We ran HSE06 on a Ga_C center in Si₂CN₄ in Aea2 (remark: this charge state isn't settled) and found that its closest gallium–nitrogen distance, charge state +2 is 1.85 Å, its Ga off-site displacement, q = +2 is 1.86 Å, its closest gallium–nitrogen distance, charge state +1 is 1.77 Å, its Ga off-site displacement, q = +1 is 0.99 Å, its closest gallium–nitrogen distance, charge state 0 is 1.67 Å and its Ga off-site displacement, q = 0 is 0.19 Å.